Calculated properties

Crystal, Symmetry, Functional, Result
GdSb₂, #64, r2SCAN+rVV10, modulus of rigidity (G) 35.6 GPa; modulus of elasticity in tension 90.2 GPa; Poisson's ratio 0.27; density ρ 7.95 g/cc; bulk modulus (K) 62.8 GPa; universal elastic anisotropy index 0.86
MgRh₂Sn, #225, r2SCAN meta-GGA, absorption cross section per unit volume of a small sphere in water from 400 to 700 nm 18 μm²/μm³; absorption cross section per unit volume of a small sphere in water from 700 to 1350 nm 7.4 μm²/μm³
LaNi₅Ge₃, #63, r2SCAN meta-GGA, unscreened intraband plasma energy 2.60 eV; smallest principal value of unscreened ħω_p 2.37 eV; lowest plasmon excitation energy 15.80 eV; −Re(ε)/Im(ε) at a wavelength of 633 nm 0.20; absorptance averaged over the solar spectrum in the opaque limit 43 %; fraction of daylight transmitted by a 10-nm-thick film 30 %
CoAl2TeO8, Cmmm, r2SCAN+U, E(VB) − E(VB−1) in the spin channel of the valence-band maximum 0.42 eV
Ba2EuV2O8, R-3m, r2SCAN meta-GGA, E_form -3.1 eV atom⁻¹
MgBi2, C2/m, r2SCAN+rVV10, Fermi-level density of states 0.40 per eV per atom
SrYCuTe₃, #62, r2SCAN with spin–orbit coupling, spin splitting ΔEVB 0.00 meV; valence-band spin-splitting constant 0.00 eV Å; conduction-band spin splitting Δc 0.00 meV; spin-splitting parameter α of the conduction band 0.00 eV Å
Sc₂Ni₃Pt₃, #47, r2SCAN meta-GGA, N(EF) including spin-orbit coupling 0.53 per eV per atom; cohesive energy per atom with spin-orbit coupling (SOC) 5.44 eV atom⁻¹